DFT results

* HfW<sub>3</sub>C<sub>2</sub>N<sub>2</sub> (C2/m): DFT-HSE06 density of states within about 0.2 eV of the Fermi level 0.117 states/eV per atom
* CsIF2 (R-3m): DFT-HSE06 volume 34.0 Å³ per atom
* Ba<sub>2</sub>SbTaO<sub>6</sub> (R-3), at 6 GPa: DFT-PBEsol volume 14.6 Å³ per atom
* Ta<sub>5</sub>W<sub>4</sub>Co (P4/mmm): DFT-PBEsol lowest optical phonon at the zone centre (negative if imaginary) 39.30 cm⁻¹